Computed values

GaN(10-10) (clean surface), etch step *Ga + *NH2 + HF(g) → *Ga-F + NH3(g) (HF turning NH2 into NH3; once the site has reacted with 2 HF), computational cell spanning 0.99 nm² in the surface plane
functional: r2SCAN+rVV10
length of the new Ga-F bond in the product: 1.77 Å